## Se_i (within the layer) in free-standing monolayer MoSSe (Janus 2H)
r2SCAN+rVV10 results
charge state with the lowest formation energy at midgap E_F: 0.00 e

## Cl_S in free-standing monolayer 2H-MoS2 under 2% biaxial compressive strain
dielectric-dependent range-separated hybrid r2SCAN results
charge state with the lowest formation energy at midgap E_F: 1 e
highest accessible stable charge state q: 1 e
stable charge state, min.: -1 e